First-principles data

compound & functional & remark & nearest-neighbor Ga distance at the lowest-energy site [angstrom] & had at the global-minimum site (zero at the clean surface's outermost atom) [angstrom] & Bader charge at the preferred adsorption site [e] & absolute Hirshfeld spin moment of the adatom at its most stable site [Bohr magnetons] \\
\hline
single C adatom on clean GaAs(110) & r2SCAN+rVV10 & the adatom is metastable, as it's lower once it enters or rearranges the surface & 1.82 & -0.81 & -1.25 & 0.00 \\